First-principles data

formula  space group  method  formation enthalpy [eV atom⁻¹]
SnBa4GeSeS7  P1, #1  HSE06  -1.6
intermetallic LaPd2Au  R-3m, #166  PBEsol  -0.7